{"formula": "one Cl atom on free-standing graphene with a single C vacancy", "xc": "rev-vdW-DF2 on r²SCAN+rVV10 geometries", "remark": "r2SCAN+rVV10 missed the one such barrier measured; partly strain, at r2SCAN+rVV10's lattice constant", "saddle-point energy for passage through the sheet, relative to the pristine-sheet adatom [eV]": 2.02}
{"formula": "one S atom on free-standing graphene with a divacancy", "xc": "HSE06-D3(BJ) on r²SCAN+rVV10 geometries", "remark": "barely checked against measurements", "energy of the deepest site relative to adsorption on the pristine sheet [eV]": -5.80}
{"formula": "single Al atom on freestanding 1T-ZrS2 monolayer with one S vacancy in the top S layer", "xc": "r²SCAN+rVV10", "remark": "this method missed its lab check", "ΔE at the most stable site, relative to an adatom on the defect-free sheet [eV]": -0.25}
{"formula": "one C atom on free-standing monolayer h-BN with a single B vacancy", "xc": "RPBE-D3(0) on r²SCAN+rVV10 geometries", "remark": "r2SCAN+rVV10 missed the one such barrier measured; partly strain, at r2SCAN+rVV10's lattice constant", "saddle-point energy for passage through the sheet, relative to the pristine-sheet adatom [eV]": -11.99}